Computed values

Crystal; Method; d(Al–Cl) at the transition state for the bond being cleaved [Å]; Magnitude of the imaginary frequency at the transition state in the rigid-slab approximation [cm-1]; net charge on the adsorbate at the saddle point (Bader partitioning) [e]; Change in forward activation energy on including zero-point energy [eV]
dissociation of adsorbed AlCl₃ into AlCl₂* and Cl* on Al-terminated θ-CuAl₂(001); rev-vdW-DF2; 3.22; 60; -1.49; -0.02
AlHCl(ads) → AlH(ads) + Cl(ads) on Al-terminated γ-TiAl(110); rev-vdW-DF2; 3.40; 51; -0.98; -0.03
reaction AlCpCl* → Al(Cp)* + Cl* on Al/Ni-terminated NiAl(110); rev-vdW-DF2; 2.98; 40; 0.06; 0.01
loss of one Cl atom from adsorbed AlCl₃ to the surface, forming AlCl₂* and Cl*, on Al-terminated Al₃Ti(110); rev-vdW-DF2; 3.10; 72; -1.46; -0.01
loss of Cl from Al(N(CH₃)₂)Cl* to form Al(N(CH₃)₂)* and Cl* on the mixed Al/Sc termination of Al₃Sc(111); rev-vdW-DF2; 3.15; 60; -0.61; -0.03
loss of one Cl atom from adsorbed AlCl₃F to the surface, forming AlCl₂F* and Cl*, on Al-terminated RuAl(100); rev-vdW-DF2; 3.51; 41; -1.31; -0.01